DFT results

| Compound | System | Functional | Remark | O 1s core-level binding energy shift relative to the O average in the defect-free film [eV] |
|---|---|---|---|---|
| amorphous oxide with a metal composition of In:Ga:Zn = 2:3:1 | O atom (neighbours Ga at 1.88 Å (which has 4 O), Zn at 2.09 Å (4 O), In at 2.21 Å (5 O), Ga at 2.23 Å (5 O); 2.1 Å from the defect) at an O vacancy (charge +2; the missing O was bonded to 1 In and 2 Ga; nearest metals In at 2.0 Å, Ga at 2.3 Å, Ga at 2.5 Å, Ga at 3.5 Å and Ga at 3.7 Å) | LAK ΔSCF on r2SCAN geometries | not checked against measurements; a learned potential made the glass; includes a lasting rearrangement of the glass; without the cell's charged background, about 0.2 eV higher per unit of positive charge | 1.21 |